DFT results

nitratine (NaNO₃) by PBE -> a-axis lattice constant 5.163 Å, c 17.04 Å, volumetric mass density 2.153 g/cm³, average distance from each atom to its closest neighbor 1.503 Å, average nearest-neighbor distance around Na (CN = 6) 2.442 Å; vs experimental value: a = 5.07, c = 16.829 Å (soda niter (calcite type), 298 K, X-ray diffraction), density = 2.257 g/cm³ (G0_1 type)
AlIn2GaP4 (Pm) by PBEsol -> volume per atom 22.7 Å^3/atom
Bi₂Te₃ (R3̄m, rhombohedral), nanosheet, 2 layers by LDA -> electron affinity (EA) 4.70 eV; vs experimental value: Bi2Te3 (R-3m): electron affinity = 5.2 eV
SrCu₄As₂ (R3̄m, rhombohedral) by PET-OMat-S (machine-learned potential) -> enthalpy of formation -0.34 eV atom⁻¹
HfTiZr2O8 (P-42m) by PBEsol0 (remark: doubtful: it includes the strain energy of another functional's geometry) -> HfZrO₄–TiZrO₄ mixing energy (Pban endmembers as reference) -10.97 meV/atom
ScGaAl₂P₄ (P4/mmm, tetragonal), neutral vacancy on the P sublattice (next to 4 Al, 1 Ga and 1 Sc), under +3% of biaxial strain in the (001) plane, 32-atom cell by PBE -> density of electronic states g(E) within roughly 0.4 eV on either side of the Fermi level 0.238 states/eV per atom
ordered Ge₀.₇Si₀.₃ (R3m, rhombohedral), neutral vacancy on the Si sublattice (site 1 of 3), 30-atom cell, Ge-rich by r²SCAN (remark: doubtful: it includes the strain energy of another functional's geometry) -> formation energy 3.34 eV
Ce₂LaO₃ (P3̄m1, trigonal), neutral vacancy on the O sublattice (next to 6 Ce), 24-atom cell, from the pure elements by PBEsol -> formation energy 6.97 eV
B₁₂AsP (R3m, rhombohedral), C substitutional on B (site 1 of 4), 1 in 48 by LDA (remark: doubtful: it includes the strain energy of another functional's geometry) -> substitutional energy 2.97 eV
Be₆ZnCdO₈ (Imm2, orthorhombic) by PBE+D3 (remark: doubtful: it includes the strain energy of another functional's geometry) -> Be₃ZnO₄–Be₃CdO₄ mixing energy (Amm2 endmembers as reference) 15.99 meV/atom
Ag₂InGaSe₄(100) surface (I4̄, tetragonal), 6.0 Å film by PBEsol -> IP 5.50 eV
AgAuTe(100) surface (Cmcm, orthorhombic), 4.4 Å film by PBEsol -> IP 5.36 eV
FePt(112̄0) surface (R3̄m, rhombohedral), 9.4 Å film by PBEsol -> total magnetic moment per atom 1.64 μB/atom
WP2 (Cmc21), (010) surface, 16.7 Å film by revPBE (remark: doubtful: it includes the strain energy of another functional's geometry) -> specific surface energy 1.23 J/m^2
HfWN₂(112̄0) surface (P6̄m2, hexagonal), 7.3 Å film by r²SCAN -> density of electronic states g(E) within roughly 0.2 eV on either side of the Fermi level 0.540 states/eV per atom
zircon-type HfSiO₄(110) surface, 9.3 Å film by r²SCAN -> computed band gap 5.08 eV; vs experimental value: bulk HfSiO4 (amorphous): band gap = 6.0 eV